Simulation summary

| Compound | Case | Method | Ru–C distance to the 4 nearest C neighbors [Å] | Stretching force constant between ruthenium and each of its 4 nearest carbon atoms [eV/Å²] |
|---|---|---|---|---|
| 3C-silicon carbide | Ru at the Si position, neutral | r2SCAN | 1.99 | 10.3 |